| compound | space group | case | method | result |
|---|---|---|---|---|
| As$_{3}$In$_{6}$PSb$_{2}$ | P3m1 | Hg$_{\mathrm{In}}$ defect (site 1 of 6), 4.17% Hg | GGA-PBE | length of lattice vector a 4.055 Å; lattice parameter c 21.10 Å; average distance from the dopant site to its 6 nearest neighbors 2.950 Å; per-atom volume change ΔV/V$_{0}$ -0.220 % |
| GaLaO$_{3}$ | - | (100) thin film, about 8 Å thick | GGA-PBEsol | length of lattice vector a 5.504 Å; unit-cell parameter b 7.772 Å; mean nearest-neighbor separation 2.024 Å; out-of-plane distance between the outermost atoms 7.429 Å |
| NZr | P-3m1 | C$_{\mathrm{N}}$ defect, 1 in 18 | GGA-PBEsol | length of lattice vector a 3.179 Å; lattice parameter c 5.633 Å; average distance from the dopant site to its 6 nearest neighbors 2.308 Å; per-atom volume change ΔV/V$_{0}$ 0.540 % |
| ordered Si$_{2.5}$Ge$_{0.5}$C$_{2}$ | Cm | P$_{\mathrm{Si}}$ defect (site 3 of 5), 1 in 15 | GGA-PBEsol | length of lattice vector a 10.80 Å; unit-cell parameter b 3.120 Å; lattice parameter c 8.052 Å; average distance from the dopant site to its 3 nearest neighbors 1.835 Å; per-atom volume change ΔV/V$_{0}$ -0.584 % |
| Ag$_{2}$Al$_{6}$NiPt | Cm | Si$_{\mathrm{Al}}$ defect (next to 3 Ag, 6 Al, 1 Ni and 1 Pt), 16.7% Si | LDA | length of lattice vector a 12.40 Å; unit-cell parameter b 4.208 Å; lattice parameter c 7.313 Å; average distance from the dopant site to its 11 nearest neighbors 2.816 Å; per-atom volume change ΔV/V$_{0}$ -0.641 % |
| MgSe$_{2}$Sr | R-3m | Br$_{\mathrm{Se}}$ defect, under -1.5% of biaxial strain in the (0001) plane ({111} on the underlying cubic axes), 12.5% Br | GGA-PBEsol | length of lattice vector a 4.063 Å; lattice parameter c 20.57 Å; average distance from the dopant site to its 6 nearest neighbors 3.008 Å; per-atom volume change ΔV/V$_{0}$ 0.865 % |
| HfZrN2 | P-6m2 | - | r²SCAN | length of lattice vector a 3.160 Å; lattice parameter c 5.454 Å; ρ 10.48 g/cm3; mean nearest-neighbor separation 2.269 Å; closest atom–atom distance 2.261 Å |
| B$_{6}$Co$_{21}$Fe$_{2}$ | Fm-3m | - | GGA-PBE | length of lattice vector a 10.41 Å |